Computed values

1. InGaTeO6 [P312]: r2SCAN electron band mass 0.26 m_e
2. trigonal CaIn₂P₂ [P3̄m1, #164]: r2SCAN electron band mass 0.34 m_e
3. triclinic Sb₃AsO₂S₄ [P1, #1]: r2SCAN+D4 electron band mass 0.44 m_e
4. tetragonal YSnSbO₆ [P4₂nm, #102]: r2SCAN electron band mass 0.35 m_e